Compound	Symmetry	System	Theory	Remark	Calculated width of the largest electronic gap close to EF [eV]	Calculated highest occupied to lowest unoccupied eigenvalue gap [eV]
Cd5ZnS5Te	P3m1	Ag substituting for Cd (site 3 of 5), 1 in 20	DFT (r2SCAN)	doubtful: the moment doesn't fit the electron count, so bands are partly filled on this k-mesh	0.633	0.000